First-principles data

| Formula | Case | Method | Remark | Nuclear quadrupole coupling constant C_Q of ¹⁷O [MHz] |
|---|---|---|---|---|
| InGaZnO4 in a low-density amorphous state at 5.24 g/cm³ | O atom (bonded to 2 In and 1 Zn; 2.90 Å from the defect) at an O vacancy holding one H (charge -1; as H on metal; the missing O was bonded to 2 In and 2 Zn; nearest metals In at 1.7 Å, Zn at 1.8 Å, In at 2.1 Å, Zn at 2.3 Å and Ga at 3.4 Å) | HSE06 on r²SCAN geometries | such values missed their lab check; a learned potential made the glass; it may ionize in a larger cell; metals trap two of the electrons, and in HSE06 such forms are almost never as stable as charge +1 | 6.15 |